When orthorhombic AuRbS$_2$Zn (Cmme) is calculated with r²SCAN (remark: doubtful), the conduction-band effective mass is 0.59 m0.
When monoclinic AsIn$_3$S$_3$ (Cm) is calculated with r²SCAN+D4, the conduction-band effective mass is 0.14 m0.
We ran MS-PBEl on tetragonal Se$_5$Tl$_2$ (I4/m) (remark: doubtful) and found that its conduction-band effective mass is 0.39 m0.
When CaS3 (Aea2) is calculated with vdW-DF3-opt2, the conduction-band effective mass is 0.63 m0.